crystal, symmetry, system, method, remark, result
noncrystalline SiO2 surface with 4.1 OH per 100 Å², -, "etch step (*O)3SiF + H2S(g) → (*O)2SiF(SH) + *OH (H2S breaking the Si-O back bond), cleavage of the 1.63 Å bond of the Si initially coordinated by F at 1.58 Å and O at 1.60, 1.61 and 1.63 Å, cell area 1.45 nm²", r2SCAN+rVV10, "not checked against measurements; one patch of a glass that a learned potential made; one site of one small amorphous model; the reference surface relaxed to a lower form; the surface is metastable, as it has a lower form", reactant adsorption energy (negative if bound) -0.43 eV; reaction energy ΔE_r (product relative to isolated reactants) -0.37 eV
gaseous HfCl4(NCMe)⁻, -, "doublet, anion of: (acetonitrile)tetrachlorohafnium", ωB97X-D3(BJ), -, energy of zero-point vibrations 1.362 eV
surface reaction HCN* → CN* + H* on the Si-terminated PtSi(011) surface (axes b < a < c), -, -, r2SCAN+rVV10//rev-vdW-DF2, not checked against measurements, ΔE_rxn (species adsorbed separately) -0.51 eV
ZnGaInO4, "P2/m, No. 10", "technetium atom occupying a gallium lattice site, Ga and Zn ordered in rows, charge +3, spin 1/2, about Cs symmetry, nucleus: Zn with 4 O at 1.91 to 2.07 Å, 3.34 Å from the atom with the most spin, mean of 2 alike", PBEsol on HSE06 geometries, the isotropic part lacks core polarization, isotropic hyperfine coupling constant of ⁶⁷Zn 1.93 MHz; ⁶⁷Zn dipolar hyperfine coupling T (A∥ = a_iso + 2T) 0.13 MHz